DFT results

r2SCAN+rVV10 run on MgRb2Br4 [No. 139] finished: volume = 33 Å³/atom
DFT (r2SCAN) run on Cs4NaPbNS3 [P-1] finished: formation energy = -1.0 eV/atom
a fit to the RPA's screening (on r2SCAN's bands) run on ZnCs2Ge4S10 [No. 82] finished: inverse range of the screening = 1.15 Å⁻¹
r2SCAN+rVV10 run on W2Te3 [No. 2] finished: formation energy = 0.0 eV/atom